Computed values

[PET-OMAD-S (machine-learned potential)] MgRh2 (P63/mmc, hexagonal): enthalpy of formation = -0.3 eV/atom
[r²SCAN+rVV10] Fe2Al(100) surface (I4/mmm, tetragonal), 5.7 Å film (remark: doubtful: it includes the strain energy of another functional's geometry): γ_surf = 2.5 J/m2